First-principles data

MACE-MPA-0 (machine-learned potential) run on Sc5AlSb6 (R3) finished: volume = 31.6 Å³ per atom
PBEsol+DMFT run on TaCo2B2 (I4/mmm) finished: largest lasting moment of a d shell in the paramagnet = 0.088 μB, largest instantaneous moment of a d shell = 1.422 μB, mass enhancement of the quasiparticles = 1.210
r2SCAN run on InAuSb2 (Cmmm) finished: volume = 26.3 Å³ per atom
HSE06 run on TaNb2Cr2Mo (Cmmm) finished: lowest optical phonon at the zone centre (negative if imaginary) = 77.20 cm⁻¹
MACE-MPA-0 (machine-learned potential) run on Zr4Ta4ZnAu3 (I4mm) finished: elastic constant C44 = 56.14 GPa, Poisson's ratio (Hill average) = 0.357, longitudinal speed of sound in a polycrystal = 3.986 km/s, transverse speed of sound in a polycrystal = 1.882 km/s, elastic Debye temperature = 235.2 K
LDA run on ZrTiPt2Si2 (P-4m2), -1.6% biaxial strain in the (100) plane finished: calculated band gap = 0.89 eV
r2SCAN+D3(BJ) run on Pt3RhCu2Al6 (I4mm), +1% biaxial strain in the (001) plane finished: volume = 13.6 Å³ per atom
r2SCAN run on ZnGa2Te4 (R-3m) (remark: doubtful: it includes the strain energy of another functional's geometry) finished: formation energy = -0.36 eV per atom
r2SCAN run on Na2AuH5 (I4mm) finished: formation energy = -0.15 eV per atom
PBEsol run on TiRuIrPt (Pmmm) finished: lowest optical phonon at the zone centre (negative if imaginary) = 112.0 cm⁻¹, electron-phonon coupling constant λ = 0.486, electrons' mean free path at 300 K = 5.876 nm
PBEsol run on CuPdP (F-43m) (remark: without LO-TO splitting) finished: highest zone-center phonon frequency = 287 cm⁻¹
HISS run on Ni3In (P63/mmc), -0.8% [1-100] uniaxial strain (remark: doubtful: the cell isn't fully relaxed) finished: net magnetic moment = 0.69 μB per atom
HSE06 run on RhNiAl2 (Fm-3m) (remark: doubtful: it includes the strain energy of another functional's geometry) finished: formation energy = -0.98 eV per atom
OFR2 run on Au4InPd7 (P-43m) (remark: doubtful: the cell and its end members may not have kept one structure) finished: energy of mixing from AuIn2 and AuPd2 in the Fm-3m structure = -115.5 meV/atom
r2SCAN run on Cd2InGa3O8 (R-3m) finished: volume = 12.0 Å³ per atom
HSE06 run on Y6WO12 (R-3), -1.2% [0001] uniaxial strain finished: calculated smallest direct gap = 4.762 eV, energy relative to the unstrained cell = 1.385 meV/atom, uniaxial stress, positive in tension = -2.782 GPa